Within PBE+U, Li2Cr2Al2O7 [P-31c] is found to have an atomic volume of 13.6 Å^3/atom. Within PBEsol, AgCo2Cu3 [Pm] is found to have a calculated E_g of 0.00 eV.